Calculated properties

compound; case; theory; remark; result
BuNH2 adsorbed on Ru(0001), with a quarter layer of O in hcp hollows (2×2); molecular adsorbate, areal density 0.99 nm⁻²; r2SCAN+rVV10; not checked against measurements; ΔE_ads (negative means binding) -1.97 eV
theta-Al2O3; aluminum–oxygen divacancy (V_Al–V_O), charge +2, spin 3/2, on the Al site with 4 O at a mean 1.77 Å and the O site with 3 Al at a mean 1.83 Å, about Cs symmetry, nucleus: Al with 6 O at 1.85 to 1.93 Å, part of the defect, 3.52 Å from the atom with the most spin; HSE06; "the ground state is unsure; the isotropic part lacks core polarization"; "isotropic hyperfine parameter a for ²⁷Al -20.5 MHz; axial part b of the aluminum-27 hyperfine interaction (A∥ = A_iso + 2b) 0.44 MHz"
SiMe3(OMe) adsorbed on amorphous SiO2 with 4.1 OH per nm²; molecular adsorbate, areal density 0.69 nm⁻²; RPBE-D3//r2SCAN+rVV10; "the same calculation in r2SCAN+rVV10 missed its lab check; one small patch, and a learned potential made the glass; the surface is metastable, as it has a lower form"; ΔE_ads (negative means binding) -1.01 eV
(2×1)-reconstructed Si(100) carrying one Cl on every dimer atom; etch step (*Si)2(*SiCl)SiCl → the surface without it + SiCl2(g) (SiCl2 leaving, with its neighbour's Cl), 1.18 nm² surface cell; rev-vdW-DF2//r2SCAN+rVV10; not checked against measurements; reaction energy with products at infinite separation, best site found 4.85 eV
Mo_W–V_S complex in free-standing monolayer 2H-WS2; -; rev-vdW-DF2; -; stable charge state at midgap Fermi level 0.00 e
the gas-phase oxidative addition CuI + SiH2Cl2 → Cu(SiH2Cl)ClI; -; transition-state theory with Eckart tunneling on PW6B95-D3(BJ)//ωB97X-D3(BJ); "the same calculation in ωB97M-V missed its lab check on rates; needs a change of spin, so may be far slower; may be far slower at low pressure; a path in another spin may be far faster"; "log10 k_HPL (triplet pathway, T = 100 °C, k in cm³/molecule/s) -40.1; log10 k_HPL (triplet pathway, T = 200 °C, k in cm³/molecule/s) -34.3; log10 k_HPL (triplet pathway, T = 300 °C, k in cm³/molecule/s) -30.5; log10 k_HPL (triplet pathway, T = 400 °C, k in cm³/molecule/s) -27.9"
Mg/Ta co-substituted wurtzite AlN with cation-site fractions of 16.7% Mg and 8.33% Ta; (0001) film under -3% biaxial strain, one quasirandom Al36Mg8Ta4N48 supercell, lowest of the unconstrained polarization-reversal paths found, 48 f.u. reversed; HSE06 on r2SCAN+rVV10 geometries; -; calculated E_g (at the transition state) 2.97 eV
Hf0.5Zr0.5O2 in the tetragonal P42/nmc structure with Ga replacing 12.5% of the cations, charge-balanced by vacancies on 3.12% of the O sites; epitaxially strained to the (111) plane of the polar phase at 0% biaxial strain, in its own lowest-energy orientation, single Hf14Zr14Ga4O62 SQS; HSE06 on r2SCAN+rVV10 geometries; "not checked against measurements; the tetragonal cell is distorted, and is tetragonal only on average"; calculated E_g (counting any defect levels) 5.38 eV